First-principles data

crystal	space group	functional	remark	V/N [A^3/atom]
Y₂V₂AlSb	Amm2, orthorhombic	GGA-PBEsol	not the ground state	21.2